Calculated properties

At the GGA-PBEsol level, Si (space group C2/m) shows a minimum pair distance r<sub>min</sub> (H atoms omitted) of 2.318 Å.
According to GGA-PBE, GeSi2 (space group C2/m) has a minimum pair distance r<sub>min</sub> (H atoms omitted) of 2.373 Å.
According to GGA-PBEsol, Ge<sub>3</sub>Si (space group C2/m) has a minimum pair distance r<sub>min</sub> (H atoms omitted) of 2.387 Å.
According to GGA-PBE, Ge4Si (space group C2/m) has a minimum pair distance r<sub>min</sub> (H atoms omitted) of 2.377 Å.